Calculated properties

Calculations on Cu–0.1% Zr with a grain size of 200 nm and Σ5(310) grain boundaries with PBE with saddles yield a solute concentration in the grain interior of 0.043 at%, a seg. energy of -1.63 eV and a log10 lifetime (h) of 6.40.
With PBE segregation energy in McLean's isotherm, we obtain for Cu–0.14% Zr with a grain size of 120 nm and Σ5(310) grain boundaries a solute concentration in the grain interior of 0.044 at%.
With PBE with saddles, we obtain for Cu with 0.067% Zr, 120 nm grains and Σ5(310) boundaries a solute concentration in the grain interior of 0.000 at% and a seg. energy of -1.63 eV.